Computed values

Au5 In2 Sn1 in I4/mmm | PET-OMat-S (machine-learned potential) | lowest q = 0 optical phonon frequency ν$_{opt}$ (minus sign if imaginary) 16.00 cm⁻¹
Ta4Mo3 in C2/m, +0.5% biaxial strain in the (001) plane | EAM (force field) | E$_{strain}$ 0.836 meV/atom | avg. in-plane stress (+ = tension) 1.580 GPa
Mg1 Te6 Zn5 in P3m1 | GGA-PBEsol | reciprocal of the direction-averaged inverse hole effective mass 0.253 m_0
hexagonal-diamond Ge in P6$_{3}$/mmc | GFN1-xTB (tight binding) | isotropic shear modulus μ (Hill approximation) 31.54 GPa | Young's modulus E in the Hill approximation 82.27 GPa | elastic stiffness constant C$_{11}$ 115.8 GPa | elastic stiffness constant C$_{12}$ 54.62 GPa | elastic stiffness constant C$_{13}$ 40.22 GPa | elastic stiffness constant C$_{33}$ 128.1 GPa [observed: Ge (Fd-3m): Young's modulus 132 GPa; Ge (diamond, Fd-3m): shear modulus 56.6 GPa (isotropic polycrystal average)]
fergusonite YNbO4 in C2/c | HSE | minimum first-shell distance around O 1.842 Å | maximum distance from O to its first-shell neighbors 1.912 Å
Al4SnGeTe2 in I-4, -2.4% uniaxial strain along [110] | HSE | c lattice constant 12.39 Å | D$_{calc}$ 4.091 g/cm3 | average nearest-neighbor distance 2.545 Å | minimum first-shell distance around Ge 2.454 Å | maximum distance from Ge to its first-shell neighbors 2.467 Å | average lateral strain 0.565 %
Ga1 Mn4 Sn1 in Cmmm | SevenNet-l3i5 (machine-learned potential) (remark: doubtful: it relaxed to a cell whose proportions differ from the given one's by over 8%) | isotropic shear modulus μ (Hill approximation) 50.44 GPa | Young's modulus E in the Hill approximation 130.7 GPa | Hill-averaged Poisson ratio 0.295 | longitudinal sound speed in the polycrystalline material 4.603 km s⁻¹ | polycrystalline transverse sound velocity 2.482 km s⁻¹ | Debye temperature Θ$_{D}$ from the average sound velocity 343.9 K
Ba1 Co1 Ni3 O8 in R$\bar{3}$m | rev-vdW-DF2 | N(E) within ~0.4 eV of E$_{F}$ 0.603 states/eV per atom | electron spin polarization in an energy window around E$_{F}$ 29.99 % | maximum local spin moment 0.215 μ_B